phenacite-type germanium(IV) nitride(0001), 6.2-Å-thick slab by DFT (PBE) → ionization potential 6.21 eV
In3Ga2AlN6 (space group #8) by GFN1-xTB (tight binding) → longitudinal wave velocity of the polycrystalline aggregate 4.962 km/s, v_t (polycrystal) 2.596 km/s, θ_D from the mean sound velocity 352.6 K
TiNbO4 (space group #119) by DFT (PBEsol) → average DOS within approximately ±0.2 eV of the Fermi level 0.629 states/eV per atom, spin polarisation in the vicinity of the Fermi level 51.68 %, highest spin moment of any atom 0.348 μ_B
BiSbTe2 (space group #156) by DFT (r2SCAN) → theoretical electronic gap between occupied and empty levels 0.144 eV
In2AlAs2Sb (space group #156) by MACE-MPA-0 (machine-learned potential) → bulk modulus B 50 GPa
tellurium, (0001)-cut slab, thickness ≈ 8 Å by r2SCAN+D3(BJ) → work function 5.00 eV
HfTaN2 (space group P-6m2), (11-20) surface, 7.5 Å film by DFT (PBEsol) → E_surf 2.76 J/m^2
thortveitite (scandium pyrosilicate), (110) slab, 10.2-Å-thick slab by DFT (PBEsol) → theoretical energy band gap 4.20 eV
monoclinic hafnium dioxide(001), 10.5-Å-thick slab by DFT (PBEsol) → conduction band minimum below the vacuum level 3.04 eV [lab value: HfO2 (phase not stated): electron affinity 2.7 eV]
HfZrSe2Te2 (space group P3m1), As substituting for Se (next to 3 Hf), 1 in 8 by PET-OMat-S (machine-learned potential) (remark: doubtful: it includes the strain energy of another functional's geometry) → ΔE_sub 1.58 eV
alpha-cadmium(II) sulfate(100) (space group #31), 6.6-Å-thick slab by MACE-MPA-0 (machine-learned potential) → E_surf 0.36 J/m^2
Ta2O5 (space group C2/m) by MACE-MPA-0 (machine-learned potential) → ΔH_f -3.01 eV per atom [lab value: Ta2O5 (phase not stated): formation enthalpy -2090 kJ/mol, or -3.09 eV/atom (298 K)]
MnBiInTe4 (space group #160), nanosheet, 1 ML by DFT (LDA) → average DOS within approximately ±0.2 eV of the Fermi level 0.260 states/eV per atom, spin polarisation in the vicinity of the Fermi level 31.87 %, highest spin moment of any atom 4.534 μ_B
α-germanium(111), 16.6-Å-thick slab passivated with hydrogen by HSEsol → ionization potential 4.78 eV
BaPbSr2Sn4O12 (space group #123) by DFT (PBEsol) (remark: doubtful) → reciprocal of the direction-averaged inverse hole effective mass 1.096 m_e
SnS2 (space group I41/amd), As substituting for S, 1 in 16 by DFT (LDA) (remark: doubtful) → net magnetic moment of the simulation cell (spin only) 0.322 μ_B, highest spin moment of any atom 0.145 μ_B
rhombohedral K2Sn2O3 by DFT (PBEsol) → frequency of the highest optical mode at Γ in the computed cell 694.7 cm^-1
Y3Sc2GaN6 (space group #156) by DFT (r2SCAN) → theoretical largest energy gap near the Fermi level 0.683 eV, theoretical electronic gap between occupied and empty levels 0.683 eV
TiRuTe (space group F-43m), As substituting for Te, 1 in 8 by DFT (PBEsol) (remark: doubtful) → net magnetic moment of the simulation cell (spin only) 0.306 μ_B, highest spin moment of any atom 0.035 μ_B
w-boron nitride(10-10) (space group #186), 11.1-Å-thick slab by hybrid DFT (HSE06) → theoretical energy band gap 5.22 eV [lab value: bulk BN (hexagonal, P63/mmc): band gap 5.97 eV (bulk)]
GeSiCSn (space group R3m), (11-20) surface, 3.7 Å film by DFT (PBEsol) → ionization potential 4.95 eV
PtSeTe (space group P3m1), (11-20) surface, 3.9 Å film by DFT (PBE) → ionization potential 4.67 eV
NbSSe (space group #186) by DFT (LDA) → average DOS within approximately ±0.2 eV of the Fermi level 0.910 states/eV per atom
Co3GaSnS2 (space group #166), Al_Ga, substituted fraction x = 1/4 by DFT (PBEsol) → unit-cell edge length a 5.189 Å, cell length c 12.79 Å, ⟨d_NN⟩ (dopant site, 6-fold coordination) 2.608 Å, relative change in volume per atom -0.146 %
Cu2Sb-type dimanganese arsenide(001), 19.0-Å-thick slab by DFT (PBEsol) → magnetic moment per atom 1.71 μ_B/atom
GeSi5N8 (space group #6), Se_N (site 8 of 8), substituted fraction x = 1/16 by DFT (PBEsol) → theoretical largest energy gap near the Fermi level 1.038 eV, theoretical electronic gap between occupied and empty levels 0.038 eV
RuFe2Ni (space group P4/mmm), (110) surface, 4.2 Å film by DFT (r2SCAN) (remark: doubtful: the cells may differ in a second way, such as a distortion that only some of them made, so their differences needn't come from the stated change) → magnetic moment per atom 2.01 μ_B/atom
elemental iron, (001)-cut slab, approx. thickness 9 Å, Cu instead of the outermost Fe by DFT (PBE) → average DOS within approximately ±0.2 eV of the Fermi level 0.937 states/eV per atom, spin polarisation in the vicinity of the Fermi level -48.04 %, highest spin moment of any atom 2.481 μ_B
ZrWSi (space group Ima2), (010) surface, 6.2 Å film by PW91 → work function 3.02 eV
copper chromium disulfide (space group #160), Zn_Cr, substituted fraction x = 1/7 by mBJ (remark: doubtful: the moment doesn't fit the electron count, so bands are partly filled on this k-mesh) → net magnetic moment of the simulation cell (spin only) 17.15 μ_B, highest spin moment of any atom 2.752 μ_B
Nb6Si2CN3 (space group #38) by r2SCAN+rVV10 (remark: doubtful: it includes the strain energy of another functional's geometry) → energy relative to the composition-weighted average of Nb2CN and Nb2SiN in their Amm2 forms 153.2 meV atom⁻¹
PtZnO2 (space group P4/nmm), sheet, 2 layers by DFT (PBE) (remark: doubtful: the result may have an error that comes from the set-up or the analysis) → electron band mass 0.16 m_e